First-principles data

monoclinic NbTeSeI$_{2}$ (space group C2/m) by r²SCAN+rVV10 → formation energy from the elements -0.58 eV per atom